Simulation summary

Compound; System; Theory; Remark; log10 of the ZPE-corrected forward rate constant in s⁻¹ at 125 °C; log10 of the ZPE-corrected forward rate constant in s⁻¹ at 400 °C
Si DB with Si_2O backbonding near the HfSiO4/Si(001) interface; 0.6 Å into the Si from interface 2, the lower (001) face of Si against HfSiO4, total charge 0, reaction: Si-Cl + H2O → Si-OH + HCl; HISS + transition-state theory with a kT/h prefactor; "one path at one site in one model; the molecule starts bonded to another atom; more than one step, with one saddle converged; not checked against measurements"; -5.8; 2.1